{"compound": "amorphous SiO2 surface with an OH density of 4.1 nm⁻²", "system": "reaction O-H* + Si(NCO)4 → O-Si(NCO)3* + HNCO, 1.45 nm² cell", "method": "r²SCAN+rVV10", "remark": "this method missed its lab check on barriers; one patch of a glass that a learned potential made; the slab has a lower form", "transition-state energy (relative to the separated reactants) [eV]": 0.23}